Task: estimate the rSCAN result for monoclinic Li2LaBiSeS3 (Pm, #6) (remark: doubtful: it includes the strain energy of another functional's geometry).
Answer: energy relative to the composition-weighted average of Li2LaBiSe4 and Li2LaBiS4 in their P2/m forms 8.322 meV/atom